First-principles data

[PBE0+SOC] K2Lu4TaNbO12 in Cm: theoretical energy gap = 6.0 eV
[HSE12s] C₂Ge₅Sn in Cmm2, at 6 GPa: theoretical energy gap = 0.0 eV
[HSE06] Al₄As₂NP in I4̄: theoretical energy gap = 1.6 eV
[DD-RSH-CAM] ZnSeF in C2, +0.8% biaxial strain in the (001) plane: theoretical energy gap = 4.0 eV